r2SCAN+rVV10+SOC gives a neutral Sc interstitial in ScPd5S (P4/mmm) (28-atom cell, from the pure elements) a defect formation energy of -0.49 eV.

PBEsol predicts that a neutral Zn-on-Cd antisite defect in CdS2TeZn2 (P3m1) (24-site supercell, all Δμ = 0 relative to the elemental phases) has a defect formation energy of -0.27 eV.